Calculated properties

Mn₂Tb₂O₅ (space group Cm, #8) was studied in r2SCAN, where its V/N equals 14.1 Å³/atom. GaPt₃Fe₄ (space group I4/mmm, #139) was studied in r2SCAN, where its calculated bandgap equals 0.00 eV. Within r2SCAN, Ni₄NbTi₅ (space group P4/m, #83) is found to have a density ρ of 6.69 g/cc, a ΔE vs. competing phases of 43 meV/atom, a cohesive energy per atom of 5.13 eV per atom and a DOS at the Fermi level of 0.69 per eV per atom. Within r2SCAN, Sn₅CoCa₂ (space group I4̄2d, #122) is found to have a heat of formation of -0.19 eV per atom. Within HSE06+D3, BiCo2GaO5 (space group Pca21) is found to have a total magnetic moment per atom of 0.00 μB per atom. Within r²SCAN+rVV10, Pd2SnS12 (space group P-1) is found to have a density ρ of 3.42 g/cc, a ΔE vs. competing phases of 45 meV/atom and a cohesive energy per atom of 3.48 eV per atom. Within r²SCAN+U, SnNi₂O₄ (space group Fd3̄m, #227) is found to have a total magnetic moment per atom of 0.00 μB per atom. MoGe₃P₅ (space group P3̄m1, #164) was studied in r²SCAN+rVV10, where its V/N equals 20.1 Å³/atom. RbLi5Ca3B21F6 (space group P4/mmm) was studied in r²SCAN+rVV10, where its total magnetic moment per atom equals 0.00 μB per atom. MgB₁₀H₈ (space group C2/c, #15) was studied in r2SCAN, where its density ρ equals 0.89 g/cc, its ΔE vs. competing phases equals 94 meV/atom and its cohesive energy per atom equals 4.50 eV per atom. Within r²SCANh, PaInBa₂O₆ (space group I4/m, #87) is found to have a heat of formation of -3.17 eV per atom. SnMn₂Ge (space group Imm2, #44) was studied in r2SCAN, where its density ρ equals 6.89 g/cc, its ΔE vs. competing phases equals 70 meV/atom, its cohesive energy per atom equals 3.47 eV per atom and its DOS at the Fermi level equals 0.46 per eV per atom.